First-principles data

Zr-Cu-Ag-Al compound ZrCuAgAl (F-43m) by DFT-r2SCAN => formation energy from the elements -0.23 eV atom⁻¹
Mn-Pt-Al compound Mn2PtAl (I-4m2) by DFT-r2SCAN => elastic constant C11 209 GPa, elastic constant C12 81.2 GPa, elastic constant C13 115 GPa, elastic constant C33 174 GPa, elastic constant C44 97.8 GPa, elastic constant C66 84.9 GPa
RbNaPdF6 (P312) by DFT-r2SCAN => conduction-band effective mass parallel to the ab plane 27 m0, conduction-band effective mass along c 23 m0
francium sodium antimonide Fr2NaSb (P6_3/mmc) by r2SCAN+rVV10 => average Fr Bader charge 0.60 e, average Na Bader charge 0.76 e, average Sb Bader charge -1.95 e
yttrium scandium magnesium oxide Y2ScMgO (P4/mmm) by DFT-r2SCAN => average volume of yttrium atoms by Bader partitioning 21.8 Å³, average volume of scandium atoms by Bader partitioning 26.6 Å³, average volume of magnesium atoms by Bader partitioning 21.9 Å³, average volume of oxygen atoms by Bader partitioning 13.4 Å³
Fe-Ni-Ga-Al compound FeNiGaAl (F-43m) by DFT-r2SCAN => average Fe Bader charge -0.78 e, average Ni Bader charge -1.05 e, average Ga Bader charge 0.05 e, average Al Bader charge 1.77 e
rubidium magnesium protactinium fluoride Rb2Mg3PaF12 (R-3m) by DFT-r2SCAN => E_hull 43 meV per atom, E_coh 5.03 eV atom⁻¹, ρ 4.45 g/cc, heat of formation with spin-orbit effects included -3.725 eV atom⁻¹
ZrCu2Bi2O4S2 (I4/mmm) by DFT-r2SCAN => bulk modulus B_0 122 GPa
Nb-V-W compound NbV8W3 (P3m1) by DFT-r2SCAN => electric field gradient V_zz at Nb 1.90 ×10²¹ V/m², quadrupole asymmetry parameter for niobium 0.00, magnitude of C_Q(Nb) 14.7 MHz, highest NQR transition frequency for Nb 2.45 MHz
Ni-Pt-Al compound Ni8Pt6Al (P-1) by DFT-r2SCAN => V/N 12.8 Å3/atom
La4PTe3 (Cmmm) by r2SCAN+rVV10 => reflectance dip wavelength 670 nm, R_min at the reflectivity dip 12 %
V6GaAs (Pm-3) by DFT-r2SCAN => bare intraband plasma frequency ħω_p 3.40 eV, energy of the lowest-lying plasmon 20.63 eV, total solar absorptance of an opaque surface 38 %, visible transmittance T_vis at a film thickness of 10 nm 15 %, mean ε2 over 800–2500 nm (interband only, no Drude term) 45
calcium manganese ruthenium oxide Ca2MnRuO6 (C2/m) by r2SCAN+U => calculated band gap in the semiconducting spin channel 2.07 eV
molybdenum platinum carbide Mo2PtC (P-3m1) by DFT-r2SCAN => electric field gradient V_zz at Mo 3.05 ×10²¹ V/m², quadrupole asymmetry parameter for molybdenum 0.00, magnitude of C_Q(Mo) 1.62 MHz, highest NQR transition frequency for Mo 0.487 MHz, electric field gradient V_zz at C 0.26 ×10²¹ V/m², quadrupole asymmetry parameter for carbon 0.00
ruthenium zinc antimonide RuZnSb6 (C2/m) by r2SCAN+rVV10 => occupation n_5p per Sb atom 3.3, occupied Sb 5p band centre relative to E_F -3.12 eV
C16H16S2 (P2_1/c) by DFT-HSE06 => calculated band gap E_g 3.31 eV